DFT results

Within r2SCAN+rVV10, tetragonal Br1 F5 Rb2 Si1 (space group P4/nmm, No. 129) is found to have a calculated Eg^dir of 5.46 eV.